crystal & system & theory & remark & minimum B-Ti distance between adsorbate B and surface Ti [angstrom] \\
\hline
BF3 on the bare titanium (0001) surface & adsorbed without dissociation, 0.84/nm² & rev-vdW-DF2 & the program warned about an electronic state; at best metastable, as a reacted form is lower in r2SCAN+rVV10 & 2.40 \\